First-principles data

Calculations on trigonal Cd2ZnS2Se in P3m1 (ε_[11-20] = +2.4%, uniaxial) with DFT-PBE (remark: doubtful) yield an orientationally averaged electronic relative permittivity ε_r,∞ of 6.744 and a long-wavelength index of refraction (isotropic average) of 2.597.

With DFT-r2SCAN, we obtain for rutile HfO2 (ε_[100] = +2.4%, uniaxial) an orientationally averaged electronic relative permittivity ε_r,∞ of 4.366. Measurements on unstrained HfO2 (phase not stated) find an electronic permittivity of 4 (from refractive index squared).

With DFT-PBE, we obtain for hexagonal MgS2 in P63/mmc (remark: doubtful) an orientationally averaged electronic relative permittivity ε_r,∞ of 6.079 and a long-wavelength index of refraction (isotropic average) of 2.466.

With PBE+D3(BJ), we obtain for wurtzite GaN an orientationally averaged electronic relative permittivity ε_r,∞ of 5.813 and a long-wavelength index of refraction (isotropic average) of 2.411. Measurements on it find an electronic permittivity of 5.35 (wurtzite, high-frequency) and a refractive index of 2.5 (wurtzite).

With DFT-PBEsol, we obtain for Ga2BP3 in Imm2 (+3% biaxial strain in the (001) plane) (remark: doubtful) an orientationally averaged electronic relative permittivity ε_r,∞ of 11.12 and a long-wavelength index of refraction (isotropic average) of 3.334.

With DFT (LDA), we obtain for hexagonal PbHgSeTe in P63mc (remark: doubtful) an orientationally averaged electronic relative permittivity ε_r,∞ of 13.05 and a long-wavelength index of refraction (isotropic average) of 3.613.

Calculations on 2H-AgInO2 in P63/mmc with DFT-PBEsol (remark: doubtful) yield an orientationally averaged electronic relative permittivity ε_r,∞ of 5.660 and a long-wavelength index of refraction (isotropic average) of 2.379.

Calculations on rhombohedral InBN2 in R3m with DFT-PBEsol (remark: doubtful) yield an orientationally averaged electronic relative permittivity ε_r,∞ of 8.347 and a long-wavelength index of refraction (isotropic average) of 2.889.

Calculations on tetragonal ZnO in P42/mnm with DFT-PBE (remark: doubtful) yield an orientationally averaged electronic relative permittivity ε_r,∞ of 5.458. Experiment gives ZnO (P63mc) an electronic permittivity of 3.7 (optical frequencies).

With DFT (LDA), we obtain for tetragonal TiSnS4 in I-4 (ε_[001] = -3%, uniaxial) (remark: doubtful) an orientationally averaged electronic relative permittivity ε_r,∞ of 8.186.

Calculations on tetragonal TiO2 in P42/nmc with DFT (LDA) yield an orientationally averaged electronic relative permittivity ε_r,∞ of 8.098, a long-wavelength index of refraction (isotropic average) of 2.846 and an optical anisotropy Δn (n_e − n_o) of -0.447. In experiments on TiO2 (phase not stated), the refractive index is 2.584 (single crystal). In experiments on TiO2 (rutile, P42/mnm), the electronic permittivity is 7.37 (weighted mean over directions) and the size of the birefringence is 0.287 (visible).

Calculations on SrCl2 in Pnnm with PBEsol+D3(BJ) yield an orientationally averaged electronic relative permittivity ε_r,∞ of 2.655 and a long-wavelength index of refraction (isotropic average) of 1.629. In experiments on SrCl2 (Fm-3m), the refractive index is 1.6. In experiments on SrCl2 (fluorite, Fm-3m), the electronic permittivity is 2.7 (80 K).

With DFT-PBE, we obtain for zinc-blende GaP in F-43m an orientationally averaged electronic relative permittivity ε_r,∞ of 10.39, a long-wavelength index of refraction (isotropic average) of 3.223 and an optical anisotropy Δn (n_e − n_o) of 0.000. In the lab, it shows an electronic permittivity of 9.1 (300 K) and a refractive index of 3.3 (300 K).

With DFT (LDA), we obtain for rock-salt AgCl in Fm-3m (uniaxially strained by +1.6% along [001], zero transverse strain) an orientationally averaged electronic relative permittivity ε_r,∞ of 5.337, a long-wavelength index of refraction (isotropic average) of 2.310 and an optical anisotropy Δn (n_e − n_o) of -0.028. In experiments on unstrained AgCl (Fm-3m), the electronic permittivity is 3.97. In experiments on unstrained AgCl (chlorargyrite, Fm-3m), the refractive index is 2.071 (at 589 nm).

Calculations on rhombohedral ZnSiN2 in R3m with PBE+D3(BJ) (remark: doubtful) yield an orientationally averaged electronic relative permittivity ε_r,∞ of 6.064.

Calculations on KScF4 in I-4m2 with DFT-r2SCAN yield an orientationally averaged electronic relative permittivity ε_r,∞ of 1.982.